Computed values

Task: estimate the r²SCAN-D4//ωB97X-D3(BJ) result for the electron-induced loss of a singly charged fluorine cation from gas-phase C5F12 leaving neutral CF3CFCF2CF2CF3 and 2 free electrons (parent molecule: perfluoropentane).
Answer: 0 K thermochemical threshold energy 22.26 eV

Q: What does r²SCAN-D4//ωB97X-D3(BJ) give for the exchange reaction MoO2Cl2(g) + SiH2I2(g) → MoO2ClI(g) + SiH2ClI(g) (remark: not checked against measurements)?
A: The 298 K activation enthalpy for the singlet channel measured from the separated-reactant asymptote is 92.0 kJ mol⁻¹.

Q: What does RPBE ΔSCF on r²SCAN+rVV10 geometries give for a Si atom (in SiH3; bonded to 3 H, and to 2 Ni and Si of the surface) of reacted SiH3Cl (split into SiH3 (on Ni and Si) and Cl (on Si)) on clean NiSi(010) surface (indexed in Pnma with b as the shortest axis) (coverage 0.89 per nm²) (remark: not checked against measurements; the thin slab distorts; the surface is metastable, as it has a lower form; other products may be lower)?
A: The Si 2p3/2 binding energy plus the adsorbate-free surface's work function, minus the 2p3/2 binding energy of Si bonded to 3 H and Cl in gaseous SiH3Cl is -3.31 eV.

Task: estimate the scalar-relativistic LDA result for an isolated pair of neutral Sc and Ga atoms (lowest electronic state found, classical scattering by the repulsive part of the potential, by centre-of-mass energy) (remark: not checked against measurements).
Answer: σm at 100 eV 3.59 Å², σm at 300 eV 2.11 Å², σm at 1000 eV 1.07 Å² and σm at 3000 eV 0.543 Å²

Q: What does r²SCAN + Boltzmann transport give for Y2Rh3Ge (space group R-3m) (remark: this method missed its lab check)?
A: The a-axis phonon-limited resistivity at 373 K is 51.3 μΩ cm, the ρc(373 K), phonon-limited is 20.7 μΩ cm and the directionally averaged electron-phonon resistivity at 373 K is 34.4 μΩ cm.

Q: What does DFT-PBEsol give for a random distribution of Cu on the Ta sublattice of Ta2N (space group P-3m1, No. 164) (3.0 per 100 lattice sites, or 5% of the Ta sites)?
A: The closest Cu···Cu contact is 2.45 angstrom, the d_min(Cu–N) is 2.39 angstrom, the d_min(Cu–Ta) is 2.59 angstrom, the closest N···N contact is 2.98 angstrom, the d_min(N–Ta) is 2.06 angstrom and the closest Ta···Ta contact is 2.89 angstrom.

Q: What does DFT-r2SCAN give for a substitutional carbon impurity complexed with interstitial copper in diamond cubic Si (net spin 1 μB at charge 0 and 0 μB at charge -1, in a metastable form at charge 0) (remark: one charge is never the lowest (negative U); the pair isn't bound at some charges; such energies were too low in their lab check)?
A: The vertical excitation energy from the defect level to the CBM, initial charge state -1 is 0.63 eV and the vertical emission energy for radiative hole capture at charge state -1 is 0.14 eV.

Task: estimate the r²SCAN+rVV10 result for the reaction Ni* + Cl* + CF3COOH(g) → Ni(CF3COO)* + HCl(g) at a top Ni atom (originally bonded to 5 Cl) on (10-14) NiCl2 (1.44 nm² cell) (remark: not checked against measurements).
Answer: energy of reaction for ligand uptake 0.26 eV

Task: estimate the transition-state theory on r²SCAN+rVV10 result for the reaction Ru(chd)(CO)3 → Ru(chd)(CO)2* + CO (Ru(chd)(CO)3 = tricarbonyl(1,3-cyclohexadiene)ruthenium) at a full inhibitor layer of butanal (bound by butanal → C4H8O*; 0.9 per nm²) on amorphous Si3N4 with 4.3×10¹⁴ cm⁻² NH2 and 4.3×10¹⁴ cm⁻² NH (1.16 nm² cell, gas at 10 Pa) (remark: not checked against measurements; an unconfirmed saddle; its edge-sharing tetrahedra may be unusually reactive; one patch of a glass that a learned potential made; the slab has a lower form; with estimated vibrations).
Answer: log10(net TOF / s⁻¹) at 150 °C, without competing reactions -11.2, log10(net TOF / s⁻¹) at 250 °C, without competing reactions -9.3 and log10(net TOF / s⁻¹) at 350 °C, without competing reactions -7.9

Q: What does DFT-PBEsol give for the Σ29 (730)[001] symmetric tilt grain boundary in fcc Rh (remark: the same calculation in r2SCAN missed its lab check)?
A: The grain boundary energy is 1.806 J/m2.

Q: What does RPBE on r²SCAN geometries give for vacancy-mediated migration of silver in WC (space group P-6m2, No. 187) (on C's site, paired with a vacancy of C) (remark: not checked against measurements; an upper bound; activation energies built on it missed their lab check)?
A: The in-plane migration barrier, (001) plane is 3.41 eV, the upper bound on the migration barrier for three-dimensional diffusion is 4.71 eV and the highest transition-state energy among the impurity hops, referenced to the ground-state impurity–vacancy complex is 1.53 eV.

Task: estimate the r²SCAN+rVV10 with HSE06 band edges result for nitrogen incorporated on the selenium sublattice in As2Se3 (space group C2/m, No. 12) (on the 4i site with 3 As neighbours at a mean 2.59 Å) (remark: this method missed its lab check).
Answer: most positive thermodynamically stable charge state 0.00 e and minimum stable charge state -1 e